Calculated properties

1. HgCd₃S₃Se (P3m1): PBEsol CBM effective mass 0.05 m₀